Computed values

transition-state theory on HSE06-D3(BJ)//r2SCAN+rVV10 predicts that the reaction AcOH → OAc* + H* (by O-H scission; AcOH = acetic acid) on amorphous HfO₂ with 6.7 OH/nm² (1.19 nm² supercell, gas pressure 10 Pa) (remark: r2SCAN+rVV10 missed its lab check on sticking probabilities; no saddle was found; one patch of a glass that a learned potential made; other bonds change too; the product can fall back, so it assumes a further step that takes 1 s) has a log10 of the site-normalized net reaction rate in s⁻¹ at 150 °C, with competing channels neglected of 3.1, a log10 of the site-normalized net reaction rate in s⁻¹ at 250 °C, with competing channels neglected of 0.0, a log10 of the site-normalized net reaction rate in s⁻¹ at 350 °C, with competing channels neglected of -2.2 and a log10 of the site-normalized net reaction rate in s⁻¹ at 450 °C, with competing channels neglected of -3.7.
transition-state theory on optB88-vdW//r2SCAN+rVV10 predicts that the reaction Si3H8 → SiH2(SiH3)* + SiH3* (opening one of the surface's Si-O bonds) on dried amorphous SiO₂ surface exposing strained Si sites (free OH density 1.4 nm⁻²) (1.45 nm² supercell, gas pressure 10 Pa) (remark: r2SCAN+rVV10 missed its lab check on sticking probabilities; one patch of a glass that a learned potential made; the slab has a lower form; with estimated vibrations) has a log10 of the site-normalized net reaction rate in s⁻¹ at 150 °C, with competing channels neglected of -7.3, a log10 of the site-normalized net reaction rate in s⁻¹ at 250 °C, with competing channels neglected of -6.2, a log10 of the site-normalized net reaction rate in s⁻¹ at 350 °C, with competing channels neglected of -5.4 and a log10 of the site-normalized net reaction rate in s⁻¹ at 450 °C, with competing channels neglected of -4.9.
transition-state theory on HSE06-D3(BJ)//r2SCAN+rVV10 predicts that the reaction pyridine → C5H5N(H)* (in which the surface's O-H bond parts, with what it took from the surface in brackets) on amorphous Ta₂O₅ with 4.7 OH/nm² (1.27 nm² supercell, gas pressure 10 Pa) (remark: r2SCAN+rVV10 missed its lab check on sticking probabilities; from a constrained structure, not a true saddle; one patch of a glass that a learned potential made; the product can fall back, so it assumes a further step that takes 1 s; the product isn't quite the equation's; the slab has a lower form; with estimated vibrations) has a log10 of the site-normalized net reaction rate in s⁻¹ at 150 °C, with competing channels neglected of -3.4, a log10 of the site-normalized net reaction rate in s⁻¹ at 250 °C, with competing channels neglected of -2.9, a log10 of the site-normalized net reaction rate in s⁻¹ at 350 °C, with competing channels neglected of -3.7 and a log10 of the site-normalized net reaction rate in s⁻¹ at 450 °C, with competing channels neglected of -5.1.
transition-state theory on HSE06-D3(BJ)//r2SCAN+rVV10 gives the reaction MoOCl4* + H2 → MoHCl4(OH)* on amorphous Al2O3 with 7.2 OH per nm², carrying the product of MoCl5 → MoCl4* + Cl* (with one of the surface's O pulled off it and onto the Mo in the product's settled form, so that the unit has no bond to the surface) (1.11 nm² supercell, gas pressure 10 Pa) (remark: not checked against measurements; one patch of a glass that a learned potential made; the precursor's own reaction is doubtful; the product can fall back, so it assumes a further step that takes 1 s; the slab has a lower form; with estimated vibrations) a log10 of the site-normalized net reaction rate in s⁻¹ at 150 °C, with competing channels neglected of -22.1, a log10 of the site-normalized net reaction rate in s⁻¹ at 250 °C, with competing channels neglected of -20.0, a log10 of the site-normalized net reaction rate in s⁻¹ at 350 °C, with competing channels neglected of -18.7 and a log10 of the site-normalized net reaction rate in s⁻¹ at 450 °C, with competing channels neglected of -17.7.